First-principles data

According to RPBE + defect scattering theory, one added atom of zinc in cubic Co1 Si2 in Fm-3m, #225 (having taken the site of one Co, which it pushed off) (remark: not checked against measurements; less reliable, as a host atom has left its site) has a specific residual resistivity (dilute limit) of 13.7 μΩ cm per at.%. According to RPBE + defect scattering theory, a Nb vacancy defect complexed with a N interstitial (Vac(Nb)–N(i)) in tetragonal Al3 Nb1 in I4/mmm, #139 (D022 structure) (remark: not checked against measurements; only the initial slope, as a whole at.% may add far less) has a direction-averaged residual resistivity per atomic percent in the dilute limit of 138 μΩ cm per at.%.